ZnGaInO4 (P2/m), vacant In site complexed with substitutional Si on the Ga site, Ga and Zn ordered in rows, charge -1, spin 1/2, on the In site with 6 O at a mean 2.19 Å, about C1 symmetry, nucleus: In with 6 O at 2.14 to 2.24 Å, 5.06 Å from the atom with the most spin by HSE06 hybrid DFT (remark: the isotropic part lacks core polarization) => principal ¹¹⁵In hyperfine value (smallest in size) -4.61 MHz, principal ¹¹⁵In hyperfine value (middle in size) -5.31 MHz, principal ¹¹⁵In hyperfine value (largest in size) -5.46 MHz
bixbyite In2O3 (Ia-3), Mg on In's site, charge +1, spin 1, on the In site with 6 O at a mean 2.19 Å, about C1 symmetry, nucleus: In with 6 O at 2.12 to 2.32 Å, 4.28 Å from the atom with the most spin by HSE06 hybrid DFT (remark: a lower, rearranged state exists; the isotropic part lacks core polarization) => principal ¹¹⁵In hyperfine value (smallest in size) -58.9 MHz, principal ¹¹⁵In hyperfine value (middle in size) -63.3 MHz, principal ¹¹⁵In hyperfine value (largest in size) -64.1 MHz